First-principles data

1. AgHS (space group Aem2), sheet, 2 layers: r2SCAN+D3(BJ) electron affinity 3.47 eV
2. monoclinic La3IrPt2 (space group C2/m, no. 12), Ag(Pt) (site 2 of 2), 1 out of 12: r2SCAN+SOC density of states within about 0.4 eV of the Fermi level 0.584 states/eV per atom
3. monoclinic InAl2As3 (space group Cc, no. 9), B(Al) (site 1 of 2), 1 out of 12: r2SCAN meta-GGA calculated widest gap near the Fermi level 1.476 eV, calculated gap between filled and empty levels 1.476 eV
4. trigonal GeSi3C3Sn (space group P3m1, no. 156), Si(Ge)^{0} (site 1 of 2), supercell size: 48 atoms, reference: pure elements: r2SCAN meta-GGA formation energy -0.31 eV
5. tetragonal zinc cyanamide(110) surface (space group I-42d, no. 122), 9.3-Å-thick slab: PET-OMAD-S+D3(BJ) (machine-learned potential) surface energy 0.49 J/m2
6. cubic Cd6SnO8 (space group Fm-3m, no. 225), O(i)^{0}, supercell size: 30 atoms, reference: pure elements: MS0 (remark: doubtful: it includes the strain energy of another functional's geometry) formation energy 1.44 eV
7. trigonal Ni2AuInSb (space group P3m1, no. 156), Sn(Sb), 1 out of 6: HSE06 hybrid DFT density of states within about 0.4 eV of the Fermi level 0.336 states/eV per atom
8. tetragonal ZnTa2N4 (space group I4_1/amd, no. 141), Ga(Zn), 1 out of 4: DFT (PBEsol) substitution energy -0.69 eV
9. rhombohedral Y2CBr2 (space group R-3m, no. 166): rVV10 mean electron effective mass 0.52 m_e
10. hexagonal MgCdZnO3 (space group P6_3mc, no. 186), V(Zn)^{0}, supercell size: 48 atoms, reference: pure elements: SCAN+rVV10 (remark: doubtful: it includes the strain energy of another functional's geometry) formation energy 6.29 eV
11. tetragonal AgCuHgSiS4 (space group I-4, no. 82): r2SCAN+D3(BJ)-ATM volume 20.4 Å³/atom
12. Na2Li2SnO4 (space group P-1): DFT (PBEsol) (remark: doubtful: it relaxed to a cell whose proportions differ from the given one's by over 8%) onset of strong absorption (10 per μm) 3.790 eV, reflectance at 589 nm 10.37 %, refractive index at 589 nm 1.950, extinction coefficient at 589 nm 0.002, refractive index at 193 nm 1.946, extinction coefficient at 193 nm 0.603